First-principles data

We ran transition-state theory on rev-vdW-DF2//r2SCAN+rVV10 on the reaction SiH3(NiPr2) → C6H16NSi* + H* (by C-H scission; SiH3(NiPr2) = (diisopropylamino)silane) at a full inhibitor layer of aniline (bound by aniline → C6H6N* + ½ H2; 5.4 per nm²), less one molecule per cell, on clean Cu(111) surface (at a gas pressure of 10 Pa, in a 1.48 nm² simulation cell) (remark: not checked against measurements; assumes that the H is carried off; with estimated vibrations) and found that its log10 of the net turnover frequency in s⁻¹ at 150 °C, neglecting competing reactions is -29.9, its log10 of the net turnover frequency in s⁻¹ at 250 °C, neglecting competing reactions is -24.5 and its log10 of the net turnover frequency in s⁻¹ at 350 °C, neglecting competing reactions is -20.7.
When the reaction O-H* + Mo(NtBu)2(NMe2)2 → O-Mo(NtBu)(NHtBu)(NMe2)2* (Mo(NtBu)2(NMe2)2 = bis(tert-butylimido)bis(dimethylamido)molybdenum) on OH/NH-covered β-Si3N4(0001), with 6.0 OH nm⁻² and 6.0 NH nm⁻² (at a gas pressure of 10 Pa, in a 1.50 nm² simulation cell) is calculated with transition-state theory on optB88-vdW//r2SCAN+rVV10 (remark: r2SCAN+rVV10 missed its lab check on sticking probabilities; a lower path may exist; the product can fall back, so it assumes a further step that takes 1 s; the slab has a lower form; with estimated vibrations), the log10 of the net turnover frequency in s⁻¹ at 150 °C, neglecting competing reactions is -1.9, the log10 of the net turnover frequency in s⁻¹ at 250 °C, neglecting competing reactions is -4.9, the log10 of the net turnover frequency in s⁻¹ at 350 °C, neglecting competing reactions is -7.0 and the log10 of the net turnover frequency in s⁻¹ at 450 °C, neglecting competing reactions is -8.5.
When the reaction O-H* + MoCl5 → O-MoCl4* + HCl at a full inhibitor layer of butylphosphonic acid (bound by BuPO3H2 + OH* → PC4H10O3* + H2O; 3.4 per nm²) on amorphous SiO2 with 4.1 OH per nm² (1.45 nm² cell, gas at 10 Pa) is calculated with transition-state theory on r2SCAN+rVV10 (remark: not checked against measurements; a higher saddle may lie on the way; from a constrained structure, not a true saddle; one patch of a glass that a learned potential made; the slab has a lower form; with estimated vibrations), the log10 of the net turnover frequency in s⁻¹ at 250 °C, neglecting competing reactions is -22.2, the log10 of the net turnover frequency in s⁻¹ at 400 °C, neglecting competing reactions is -17.4 and the log10 of the net turnover frequency in s⁻¹ at 550 °C, neglecting competing reactions is -14.3.
When the reaction MoO2Br2 → MoO2Br* + Br* at a full inhibitor layer of bis(dimethylamino)dimethylsilane (bound by SiMe2(NMe2)2 + H* → SiC4H12N* + C2H7N; 1.8 per nm²), less one molecule per cell, on amorphous Al2O3 with 7.2 OH per nm² (1.11 nm² cell, gas at 10 Pa) is calculated with transition-state theory on HSE06-D3(BJ)//r2SCAN+rVV10 (remark: not checked against measurements; one patch of a glass that a learned potential made; the product can fall back, so it assumes a further step that takes 1 s; the slab has a lower form; with estimated vibrations), the log10 of the net turnover frequency in s⁻¹ at 250 °C, neglecting competing reactions is -3.9, the log10 of the net turnover frequency in s⁻¹ at 400 °C, neglecting competing reactions is -4.6 and the log10 of the net turnover frequency in s⁻¹ at 550 °C, neglecting competing reactions is -6.3.